{"formula": "FeRuZnGe (iron ruthenium zinc germanide)", "sg": "I4/mmm", "xc": "PBE", "remark": "doubtful: the cell and its end members may not have kept one structure", "Ru2ZnGe–Fe2ZnGe mixing energy (P4/mmm endmembers as reference) [meV atom⁻¹]": 0.469}
{"formula": "Fe3RuZn2Ge2 (iron ruthenium zinc germanide)", "sg": "I4mm", "xc": "PBEsol", "remark": "doubtful: it includes the strain energy of another functional's geometry", "Ru2ZnGe–Fe2ZnGe mixing energy (P4/mmm endmembers as reference) [meV atom⁻¹]": 8.455}